Simulation summary

formation of CH3COOH and GeHF(OH)(GeH3) from CH3C(O)OOH and GeH2F(GeH3) in aqueous solution, 1 molar in pure water, molecules treated as undissociated, explicit solvent omitted / DLPNO-CCSD(T)/CBS//B3LYP-D4 plus ωB97M-V/SMD solvation (remark: checked against only a few measurements) / Gibbs energy of reaction at 25 °C -386.6 kJ/mol
gaseous Ti(C5Me5)⁺, cation of: (pentamethylcyclopentadienyl)titanium / ωB97M-V//ωB97X-D3(BJ) / ground-state spin multiplicity 3
amorphous SiOC (9 at.% C, no H, modeled as Si42C10O64), reaction Si-O + H2 → Si-H + H-O of one molecule with one Si-O bond, product of attack on a representative 1.61 Å Si–O bond, attacked Si initially coordinated by 4 O, leaving O by 2 Si at 121° to that bond / r2SCAN+rVV10 (remark: the glass is a bond-switching model; the attacked bond doesn't fully break) / distance from the attacked Si to the leaving O 1.91 Å / distance from the attacked Si to the molecule's attacking H 1.48 Å / distance from the molecule's attacking H to the transferred H 2.12 Å / distance from the leaving O to the transferred H 0.98 Å
a-In–Ga–Zn–O with cation ratio In:Ga:Zn = 4:2:3, O atom (bonded to 2 In and 1 Ga; 3.00 Å from the defect) at interstitial H (charge +1; as a hydroxyl; nearest metals In at 2.7 Å, Ga at 2.7 Å, In at 2.8 Å, In at 2.8 Å and Ga at 3.2 Å) / r²SCAN (remark: such values missed their lab check; a learned potential made the glass) / quadrupole coupling C_Q of ¹⁷O 4.62 MHz / field-gradient asymmetry η 0.37
Pca2₁ Hf0.5Zr0.5O2 with 6.25% Y on cation sites, compensated by vacancies on 1.56% of O sites, +1% biaxial strain relative to the polar phase's (111) plane, lowest-energy orientation for this phase, one Hf15Zr15Y2O63 SQS cell / LDA (remark: not checked against measurements) / energy relative to the polar Pca21 film 0.0 meV per formula unit
non-crystalline Ga2O3, O atom (of a hydroxyl; neighbours Ga at 1.94 Å (which has 5 O); H at 0.971 Å; 0.97 Å from the defect) at interstitial H (charge -1; as a hydroxyl; nearest metals Ga at 2.6 Å, Ga at 2.6 Å, Ga at 2.8 Å, Ga at 2.9 Å and Ga at 3.1 Å) / r²SCAN (remark: not checked against measurements; a learned potential made the glass; metals trap two of the electrons, and in HSE06 such forms are almost never as stable as charge +1; includes a lasting rearrangement of the glass; without the cell's charged background, about 0.2 eV higher per unit of positive charge; with the core hole its sign may differ) / initial-state O 1s binding-energy shift (relative to its element's mean in the defect-free film) 0.00 eV / initial-state O 1s binding-energy shift (relative to the same atom without the defect) 0.63 eV
aqueous conversion of [Bi(HO2)(OH)(H2O)3]⁺ (roughly square pyramidal, singlet, ligand bound by 1 O, protonated at O) to [Bi(HO2)(OH)(H2O)2]⁺ (seesaw, singlet, ligand bound by 1 O, protonated at O), balanced by liquid water; ligand, in any protonation state: peroxide / r2SCAN-D4/SMD//B3LYP-D4 with no outer waters (remark: not checked against measurements) / standard Gibbs energy change at 25 °C -4.9 kJ/mol
F_O in amorphous In-Ga-Zn-O (In:Ga:Zn = 1:3:2), EF at the CBM, chemical potentials referenced to ½F2 and ½O2 / r²SCAN (remark: a learned potential made the glass; not checked against measurements; some of its traps are shallow in r2SCAN, and may ionise in a larger cell) / standard deviation over sites of the formation energy (charge -1) 0.46 eV
alpha-quartz silicon(IV) oxide (P3221), C–Sn complex (C_Si–Sn_Si), q = 0 / r²SCAN / Bader charge of O (one atom 0.8 Å from the defect's centre) -1.19 e / Bader charge of O (one atom 1.9 Å from the defect's centre) -1.39 e / Bader charge of O (mean over 2 atoms 2.5 Å from the defect's centre) -1.41 e / Bader charge of O (one atom 2.6 Å from the defect's centre) -1.38 e / Bader charge of O (one atom 2.9 Å from the defect's centre) -1.43 e / Bader charge of O (one atom 3.0 Å from the defect's centre) -1.44 e
a-In–Ga–Zn–O with cation ratio In:Ga:Zn = 2:1:2, In atom (bonded to 5 O at 2.07 to 2.27 Å), pristine, quenched model 1 / r²SCAN (remark: such values missed their lab check, which had only other elements; a learned potential made the glass) / quadrupole coupling C_Q of ¹¹⁵In 207 MHz / field-gradient asymmetry η 0.73
the reaction CH2CHCHO* → CH2CHCO* + H* on Rh(111) / harmonic transition-state theory on r2SCAN+rVV10//rev-vdW-DF2 (remark: the same calculation in rev-vdW-DF2 missed its lab check on barriers; the slab's lower magnetic state isn't used) / log10 of the forward rate constant in s⁻¹ (200 °C) 11.3 / log10 of the forward rate constant in s⁻¹ (300 °C) 11.7 / log10 of the forward rate constant in s⁻¹ (400 °C) 11.9 / log10 of the backward rate constant in s⁻¹ (300 °C, per site at unit coverages) 7.8 / log10 of the reaction probability per collision from the gas (300 °C) 0.0
a-In–Ga–Zn–O with cation ratio In:Ga:Zn = 1:1:2, O atom (bonded to 1 In, 1 Ga and 2 Zn; 2.97 Å from the defect) at an O vacancy holding one H (charge +1; as H on metal; the missing O was bonded to 2 In and 2 Zn; nearest metals Zn at 1.8 Å, In at 2.1 Å, In at 2.3 Å, Zn at 2.5 Å and In at 3.1 Å) / r²SCAN (remark: such values missed their lab check; a learned potential made the glass) / quadrupole coupling C_Q of ¹⁷O -3.17 MHz / field-gradient asymmetry η 0.17
amorphous InGaZnO4, O atom (bonded to 1 In, 1 Ga and 2 Zn; 2.54 Å from the defect) at interstitial H (charge -1; as H on metal; nearest metals Ga at 1.8 Å, In at 1.9 Å, Ga at 2.7 Å, Zn at 3.0 Å and In at 3.1 Å) / r²SCAN (remark: not checked against measurements; a learned potential made the glass; usually not the lowest form at this charge; without the cell's charged background, about 0.2 eV higher per unit of positive charge; with the core hole its sign may differ) / initial-state O 1s binding-energy shift (relative to its element's mean in the defect-free film) 0.12 eV / initial-state O 1s binding-energy shift (relative to the same atom without the defect) -0.38 eV
a 3-atom Ti cluster on monolayer WS2 / r2SCAN+rVV10 (remark: this method missed its lab check; reactions weren't searched for, so a lower one may exist) / energy of a form that breaks surface bonds, relative to the lowest intact form -2.56 eV
protonolysis reaction Ir(CH2CHCH2)(CO)3(g) + CH3OH(g) → Ir(CH3O)(CO)3(g) + CH3CHCH2(g) / PW6B95-D3(BJ)//ωB97X-D3(BJ) (remark: the same calculation in ωB97M-V missed its lab check on transition metals' reaction enthalpies) / reaction enthalpy at 298 K 26.5 kJ/mol
single gas-phase pair of neutral V and Re atoms, lowest state found, head-on (180° c.m. scattering), c.m. energies / scalar-relativistic MP2 (remark: not checked against measurements) / distance of closest approach (at 300 eV) 0.835 Å / distance of closest approach (at 1000 eV) 0.628 Å / distance of closest approach (at 3000 eV) 0.4518 Å
glassy Zn2SiO4, reaction Si-O + H2O → Si-OH + H-O of one molecule with one Si-O bond, at a representative 1.66 Å Si–O bond, with the attacked Si coordinated by 4 O, and the leaving O by 2 Si and 1 Zn at 120° and 121° to that bond / PBE0-D3(BJ) on r2SCAN+rVV10 geometries (remark: a learned potential made the glass) / calculated gap of the cell at Γ (before the molecule comes) 4.84 eV / calculated gap of the cell at Γ (with the molecule beside it, before it reacts) 4.81 eV / calculated gap of the cell at Γ (in the product) 4.84 eV
cubic CdTe (cadmium(II) telluride) (F-43m), cleavage along the (111) plane, cleavage between adjacent Cd and Te planes spaced 2.84 Å apart / PBEsol on rescaled r2SCAN geometries (remark: not checked against measurements; may be of another magnetic state; may depend on the slab's thickness) / relaxed work of separation (both faces together, in the 1×1 cell) 1.326 J/m² / rigid work of separation (both faces together, unrelaxed) 1.501 J/m²
the reaction Ru(dmbd)(CO)3* + O* → Ru(CH3C(CH)C(CH2)CH3)(CO)3* + OH* on Ru(0001), dmbd: 2,3-dimethylbutadiene / optB88-vdW//rev-vdW-DF2 (remark: this method puts whole depositions too far uphill; a ligand is bound by another atom than usual) / reaction energy (each species adsorbed separately) 0.51 eV
interstitial H in amorphous In-Zn oxide (In:Zn = 1:1), 162-atom sample no. 7 / HISS + transition-state theory with r2SCAN prefactors (remark: a learned potential made the glass; the activation energy is too high, to judge by measurements) / log10 of the defect's diffusivity in cm²/s (charge +1, at 100 °C) -17.2 / log10 of the defect's diffusivity in cm²/s (charge +1, at 200 °C) -13.9 / log10 of the defect's diffusivity in cm²/s (charge +1, at 300 °C) -11.8 / log10 of the defect's diffusivity in cm²/s (charge +1, at 400 °C) -10.3
Si(100)-(2×1):NH2,H with one NH2 and one H per dimer and the NH2 groups aligned along one side of the row, reaction N-H* + MoO2Cl2 → N-MoO2Cl* + HCl (first ligand exchange), surface cell area 1.18 nm² / HSE06-D3(BJ)//r2SCAN+rVV10 with a ωB97M-V cluster correction (remark: not checked against measurements) / adsorption energy before reaction (negative if bound) -1.35 eV / reaction energy (from the separated reactants to the separated products) -0.19 eV / reaction energy (from the separated reactants to the adsorbed products, before desorption) -0.98 eV / desorption energy of the gaseous product 0.79 eV
splitting of CH3C(O)2CHC(CH3)O* into co-products CH3C(CH)O* and CH3C(O)O* on the (0001) face of cobalt / rev-vdW-DF2 (remark: this method missed its lab check) / activation barrier from the adsorbed reactant 0.39 eV
Co(PF3)3 adsorbed on the Co/Si termination of CoSi(100) / rev-vdW-DF2 (remark: some starts fell apart, so it may be short-lived) / shortest bond from adsorbate Co to surface Si 2.08 Å / shortest bond from adsorbate Co to surface Co 2.65 Å / shortest bond from adsorbate P to surface Co 2.10 Å / longest Co-P bond length within the adsorbate 2.58 Å / longest F-P bond length within the adsorbate 1.62 Å
clean ruthenium (0001) versus OH-terminated amorphous SiO2 (4.1 OH/nm²), initial uptake of (1-ethyl-1,4-cyclohexadiene)(ethylbenzene)ruthenium after the inhibitor butylphosphonic acid (100 Pa; a full layer wherever it stays), precursor pressure of 10 Pa / transition-state theory on optB88-vdW//r2SCAN+rVV10 (no better than guessing on published processes) (remark: r2SCAN+rVV10 missed its lab check on sticking probabilities; first steps on ideal surfaces, not a film's selectivity; one patch of a glass that a learned potential made; the reference surface relaxed to a lower form; the slab has a lower form; this approach missed its lab check on selectivity; uptake on Ru(0001) may be too low; uptake on SiO2 may be too low) / log10 of the uptake rate on Ru(0001) over that on SiO2 (150 °C) -44.6 / log10 of the uptake rate on Ru(0001) over that on SiO2 (250 °C) -36.9
atomic Cl adsorbate on the Al-terminated Al3Ta (110) facet, 1.4 Cl atoms per nm², energetically preferred site / rev-vdW-DF2 / vibrational frequency of Cl in the fixed host (lowest of three modes) 78 cm⁻¹ / vibrational frequency of Cl in the fixed host (middle of three modes) 91 cm⁻¹ / vibrational frequency of Cl in the fixed host (highest of three modes) 226 cm⁻¹
yttrium-substituted tetragonal ZrO2 (P42/nmc) with a cation doping level of 6.25%, a compensating vacancy concentration of 1.56% of O sites and sequential dopant filling of adjacent cation layers parallel to (010) of the ferroelectric phase, Zr30Y2O63 supercell, cell shape and volume relaxed to zero stress / r2SCAN+rVV10 (remark: this method missed its lab check) / mean static permittivity (at fixed strain) 42.3 / lowest principal static permittivity (at fixed strain) 20.6 / middle principal static permittivity (at fixed strain) 52.8 / highest principal static permittivity (at fixed strain) 53.5
clean Mo(110) surface, reaction C5H14NSi* + H2 → SiMe3(NMe2) + H* at a full inhibitor layer of (dimethylamino)trimethylsilane (bound by SiMe3(NMe2) → SiC5H14N* + ½ H2; 2.0 per nm²), 1.54 nm² surface unit cell / r2SCAN+rVV10 (remark: this method missed its lab check on layers' densities and losses) / activation barrier (from the adsorbed state) 0.20 eV / transition-state energy (relative to the separated reactants) -0.03 eV / largest barrier from a minimum on the path itself 1.32 eV / reaction energy (from the separated reactants to the adsorbed products) -0.59 eV / reaction energy (from the separated reactants to the separated products) 0.46 eV / desorption energy of the gaseous product 1.05 eV
orthorhombic MoN (molybdenum mononitride) (Pnma), Ru incorporated on the Mo sublattice (Ru_Mo), Δμi ≤ 0 and vacancy E_f ≥ 0 as the only bounds on the rich limits, no limits from other compounds / r²SCAN (remark: not checked against measurements; the perfect host can distort, which makes this less sure) / solution energy (Mo-rich, Ru from bulk Ru) 1.82 eV / solution energy (N-rich, Ru from bulk Ru) 0.80 eV
model native oxide of Mo: a-MoO3, 4.1 OH nm⁻², reaction O-H* + MoCl5 → O-MoCl4* + HCl at a full inhibitor layer of 3-hexyne (bound by hexyne + H* → C6H11*; 2.7 per nm²), less one molecule per cell,, 1.46 nm² periodic slab, gas held at 10 Pa / transition-state theory on HSE06-D3(BJ)//r2SCAN+rVV10 (remark: not checked against measurements; from a constrained structure, not a true saddle; one patch of a glass that a learned potential made; the constraint may raise the top; the products lie above the transition state; with estimated vibrations) / Arrhenius activation energy of the reaction from the adsorbed state (400 °C) 0.67 eV / log10 of the rate constant of the reaction from the adsorbed state in s⁻¹ (400 °C) 9.7 / log10 of the reaction probability per collision (400 °C) -5.6
CF3 adsorbed on hydroxylated monoclinic HfO2(-111) with 2.3 × 10¹⁴ terminal and 2.3 × 10¹⁴ bridging OH per cm², undissociated, 0.76 molecules/nm² / r2SCAN+rVV10 (remark: a bond of the surface opens) / deformation energy of the surface 3.82 eV / deformation energy of the adsorbate 0.67 eV / interaction energy of the deformed adsorbate and surface -5.60 eV / nonlocal dispersion term of the adsorption energy -0.26 eV / zero-point energy change on adsorption 0.07 eV / highest harmonic wavenumber of the adsorbate 1430 cm-1
a-In–Ga–Zn–O with cation ratio In:Ga:Zn = 2:1:3, Zn atom (bonded to 4 O; 3.62 Å from the defect) at an O vacancy holding one H (charge -1; as H on metal; the missing O was bonded to 2 In, 1 Ga and 1 Zn; nearest metals In at 2.1 Å, Zn at 2.1 Å, Ga at 2.1 Å, In at 2.2 Å and Zn at 3.3 Å) / r²SCAN (remark: not checked against measurements; a learned potential made the glass; metals trap two of the electrons, and in HSE06 such forms are almost never as stable as charge +1; includes a lasting rearrangement of the glass; without the cell's charged background, about 0.2 eV higher per unit of positive charge; with the core hole its sign may differ) / initial-state Zn 1s binding-energy shift (relative to its element's mean in the defect-free film) -0.14 eV / initial-state Zn 1s binding-energy shift (relative to the same atom without the defect) -0.15 eV
cubic NiAl (nickel monoaluminide) (Pm-3m), randomly distributed C interstitials, 11.8 for every 100 sites of the host lattice, starting from the site picked by a density functional theory search / GGA-PBEsol (remark: the interstitials may not be on their most stable site; many interstitials left their starting site; the lattice partly rebuilt itself on relaxing; a cell changed shape, which a film might not allow; not fully relaxed) / shortest distance from C to the nearest C 2.75 Å / shortest distance from C to the nearest Al 1.90 Å / shortest distance from C to the nearest Ni 1.84 Å / shortest distance from Al to the nearest Al 2.53 Å / shortest distance from Al to the nearest Ni 2.30 Å / shortest distance from Ni to the nearest Ni 2.43 Å